PdIn2 (I4/mcm), (100) surface, 13.1 Å film | PBEsol | WF: 3.90 eV